DFT results

When an O atom (neighbours Ga at 1.83 Å (which has 3 O), Zn at 1.99 Å (3 O), In at 2.13 Å (5 O); 2.75 Å from the defect) at an O vacancy holding one H (charge -1; as H on metal; the missing O was bonded to 1 In, 2 Ga and 1 Zn; nearest metals Ga at 1.9 Å, Ga at 2.2 Å, In at 2.3 Å, Ga at 2.9 Å and Zn at 3.0 Å) in amorphous InGaZnO4 of low density (4.75 g/cm³) is calculated with DFT-r2SCAN (remark: not checked against measurements; a learned potential made the glass; metals trap two of the electrons, and in HSE06 such forms are almost never as stable as charge +1; without the cell's charged background, about 0.2 eV higher per unit of positive charge; with the core hole its sign may differ), the initial-state ΔBE(O 1s) vs. the O mean in the defect-free film is -0.38 eV and the O 1s BE shift (initial state only, same atom, defective minus pristine) is -1.09 eV.